{"formula": "MgV5O12", "sg": "P1", "xc": "r²SCAN+U", "other spins edge below the valence band top [eV]": 2.53, "other spins edge above the conduction band bottom [eV]": 0.19}
{"formula": "Eu2Cl5", "sg": "C2/c", "xc": "r²SCAN+rVV10", "magnetisation [T]": 0.87, "spin polarisation at Fermi level [%]": 100}
{"formula": "3R-ZrCl2", "xc": "r²SCAN+rVV10 shifted to the HSE06 gap", "theoretical onset above band gap [eV]": 0.65, "onset of direct absorption at 10 per μm [eV]": 2.16}
{"formula": "Ti3Mn3Ge2Si", "sg": "P-62m", "xc": "r²SCAN", "mean spins with what they induce (Mn) [μB]": 2.54}
{"formula": "Pd3PtAs2", "sg": "Cmc21", "xc": "r²SCAN", "nearest neighbours (Pd–As) [Å]": 2.45, "nearest neighbours (Pt–As) [Å]": 2.47}
{"formula": "Ta4FePt", "sg": "P4/mcc", "xc": "r²SCAN", "net magnetic moment [μB/atom]": 0.1}
{"formula": "Sc2Pd3In", "sg": "P-3m1", "xc": "r²SCAN", "states at the Fermi level [per eV per atom]": 0.55}
{"formula": "RbBaRhH6", "sg": "F-43m", "xc": "r²SCAN", "distance to the next valence band [eV]": 0.00}